DFT results

HSE06 hybrid DFT run on orthorhombic Cd2ZnSeTe2 [Cmc21, no. 36], (010) face, 11.4 Å slab finished: conduction band minimum below the vacuum level = 3.77 eV
SOGGA run on triclinic NaSO4 [P-1, no. 2], (001) face, 11.5 Å slab finished: conduction band minimum below the vacuum level = 2.66 eV
MS1 run on monoclinic Sc2Te3 [P21/m, no. 11], (010) face, 6.1 Å slab finished: conduction band minimum below the vacuum level = 4.25 eV
MS0 run on BeZn2Te3 [Imm2], (100) surface, 4.2 Å film finished: conduction band minimum below the vacuum level = 2.90 eV
r2SCAN+D3(BJ) run on BiRhBr6 [C2], sheet, 3 layers finished: conduction band minimum below the vacuum level = 4.99 eV
HSE06 hybrid DFT run on Mg2Zn2S3Te [Cm], (010) surface, 10.0 Å film finished: conduction band minimum below the vacuum level = 3.04 eV
r2SCAN meta-GGA run on MgHg2Zn2Te5 [Imm2], (100) surface, 6.7 Å film finished: conduction band minimum below the vacuum level = 3.83 eV
r2SCAN meta-GGA run on K2NiO2, (110) thin film, ~11 Å thick, outermost Ni replaced by Co finished: conduction band minimum below the vacuum level = 2.75 eV
vdW-DF-cx run on tetragonal LaAgF4 [P4/mmm, no. 123], (101) face, 13.2 Å slab finished: conduction band minimum below the vacuum level = 3.28 eV
r2SCAN+rVV10 run on orthorhombic Rb2PdF3Br [Amm2, no. 38], (110) face, 5.4 Å slab (remark: doubtful: the cells may differ in a second way, such as a distortion that only some of them made, so their differences needn't come from the stated change) finished: conduction band minimum below the vacuum level = 3.39 eV
r2SCAN meta-GGA run on tetragonal FrLiZnPo2 [I-4m2, no. 119], (100) face, 6.8 Å slab finished: conduction band minimum below the vacuum level = 2.97 eV
HISS run on Mg2BN2Br, (010) film, about 10 Å thick, with P for the outermost B finished: conduction band minimum below the vacuum level = 2.53 eV
DFT (PBEsol) run on monoclinic TaO2 [P21/c, no. 14], (010) face, 4.8 Å slab finished: conduction band minimum below the vacuum level = 4.35 eV
HSE06@PBE run on orthorhombic MgHf2O5 [Cmcm, no. 63], (001) face, 15.5 Å slab finished: conduction band minimum below the vacuum level = 1.46 eV
r2SCAN+D3(BJ)-ATM run on rhombohedral Na2Li2CaBi2 [R-3m, no. 166], (11-20) face, 12.3 Å slab finished: conduction band minimum below the vacuum level = 2.91 eV
rVV10 run on orthorhombic Zr2SSe3 [Pmn21, no. 31], ultrathin sheet, 2-layer stack (remark: doubtful) finished: conduction band minimum below the vacuum level = 5.30 eV
HSE06 hybrid DFT run on monoclinic Sr3Al2Sn4 [C2/m, no. 12], (010) face, 4.5 Å slab (remark: doubtful: this k-mesh is coarse for a metal) finished: conduction band minimum below the vacuum level = 3.47 eV
HSE06 hybrid DFT run on BeGeN2 [I-42d], (110) surface, 8.9 Å film finished: conduction band minimum below the vacuum level = 3.34 eV
DFT (PBEsol) run on monoclinic Mg2Cd2ZnS5 [Cm, no. 8], (010) face, 6.0 Å slab finished: conduction band minimum below the vacuum level = 3.64 eV
HSE06+D3 run on Sn4TeS7 [P3m1], sheet, 2 layers (remark: doubtful) finished: conduction band minimum below the vacuum level = 5.43 eV
r2SCAN meta-GGA run on HgZn2S3 [R3m], (11-20) surface, 7.8 Å film finished: conduction band minimum below the vacuum level = 4.13 eV
HSE06 hybrid DFT run on orthorhombic IrF4 [Fdd2, no. 43], (100) face, 11.7 Å slab finished: conduction band minimum below the vacuum level = 6.88 eV
r2SCAN+D3(BJ) run on orthorhombic Pd2Se3 [Cmcm, no. 63], ultrathin sheet, 1L finished: conduction band minimum below the vacuum level = 4.37 eV
HSE06+D3(BJ) run on trigonal Hf3S2SeTe3 [P31m, no. 157], ultrathin sheet, 2-layer stack (remark: doubtful: this k-mesh is coarse for a metal) finished: conduction band minimum below the vacuum level = 4.60 eV
r2SCAN+rVV10 run on monoclinic LiLa2ReO6 [P21/c, no. 14], (010) face, 11.3 Å slab finished: conduction band minimum below the vacuum level = 3.66 eV
DFT (PBEsol) run on monoclinic Ca2RhF8 [C2/m, no. 12], (001) face, 8.5 Å slab finished: conduction band minimum below the vacuum level = 6.06 eV
DFT (PBEsol) run on monoclinic AgBO2 [C2/c, no. 15], (001) face, 3.8 Å slab finished: conduction band minimum below the vacuum level = 3.55 eV
vdW-DF2 run on orthorhombic InAl2NP2 [Imm2, no. 44], (100) face, 7.5 Å slab finished: conduction band minimum below the vacuum level = 3.95 eV
r2SCAN meta-GGA run on CaMgBi [I4/mmm], (100) surface, 4.5 Å film finished: conduction band minimum below the vacuum level = 3.23 eV
EV93 run on trigonal HgSbP [P3m1, no. 156], (11-20) face, 5.8 Å slab finished: conduction band minimum below the vacuum level = 3.33 eV
r2SCAN meta-GGA run on Tl4InI5, (010) thin film, slab thickness of about 10 Å finished: conduction band minimum below the vacuum level = 2.77 eV
r2SCAN meta-GGA run on tetragonal Mg5STe4 [I-4m2, no. 119], (100) face, 9.0 Å slab (remark: doubtful: the cells may differ in a second way, such as a distortion that only some of them made, so their differences needn't come from the stated change) finished: conduction band minimum below the vacuum level = 3.02 eV